Calculations on thermal CoSi ALD on the Co/Si termination of CoSi(100) with an added H2 pulse after each Co(iPr-dad)2/SiHCl3 sequence (doses: 10 Pa for 2 s then 100 Pa for 10 s then 100 Pa for 10 s, with 5 s purges, iPr-dad: 1,4-diisopropyl-1,4-diazabutadiene) with a mean-field microkinetic model on rev-vdW-DF2 (worse than guessing on published processes) (remark: this model missed its lab check; growth from the precursor alone may be false; the model has no sink for the precursor's carbon, so any that stays limits growth; some by-products' volatility is assumed; no growth of CoSi, with solid Si3N4 favoured; that may be false, as this functional puts deposition too far uphill; not yet steady) yield a net Co growth per cycle at 100 °C of 0.060 atoms/nm² and a net Si growth per cycle at 100 °C of 0.062 atoms/nm².
With a mean-field microkinetic model on rev-vdW-DF2 (worse than guessing on published processes), we obtain for the thermal ALD recipe for CoSi2 on silicon-terminated CoSi2(111) with CoCl2·TMEDA dosed before SiH4 (doses: 10 Pa for 2 s then 100 Pa for 10 s, with 5 s purges, tmeda: tetramethylethylenediamine) (remark: this model missed its lab check; growth from the precursor alone may be false; the precursor already loosens a ligand as it lands; the model has no sink for the precursor's carbon, so any that stays limits growth; some by-products' volatility is assumed; saturation is unsure, as dense layers rebuild the surface; self-limited growth) a net Co growth per cycle at 100 °C of 1.5 atoms/nm² and a net Si growth per cycle at 100 °C of 2.9 atoms/nm².
Calculations on thermal ALD of Co on Co(0001) from Co2(CO)8, then NH3 (doses: 10 Pa for 2 s then 100 Pa for 10 s, with 5 s purges) with a mean-field microkinetic model on RPBE//rev-vdW-DF2 (worse than guessing on published processes) (remark: this model missed its lab check; the model has no sink for the precursor's carbon, so any that stays limits growth; unlimited, CVD-like growth from an endless supply of gas) yield a net Co growth per cycle at 100 °C of 2300 atoms/nm², a net Co growth per cycle at 200 °C of 110000 atoms/nm², a net Co growth per cycle at 300 °C of 170000 atoms/nm² and a net Co growth per cycle at 400 °C of 140000 atoms/nm².